{"formula": "CoPt9Sn2", "sg": "P4/mmm, tetragonal", "case": "neutral Co-on-Sn antisite defect (Co_Sn), periodic cell with 24 atoms", "xc": "r²SCAN", "remark": "not the ground state", "electronic DOS in a window of about ±0.4 eV centered on the Fermi energy [states/eV per atom]": 0.661, "DOS spin polarization near E_F [%]": -10.06, "maximum local spin moment [μB]": 2.461}
{"formula": "B3Ru2", "sg": "P63/mmc, hexagonal", "case": "B-site Cl (Cl_B) (6-fold site), 1/24 substitution", "xc": "HSE", "electronic DOS in a window of about ±0.4 eV centered on the Fermi energy [states/eV per atom]": 0.209}